First-principles data

Mg₂Ni₃PdAl₂ in I4mm, no. 107 by r2SCAN => volume 13.3 Å³/atom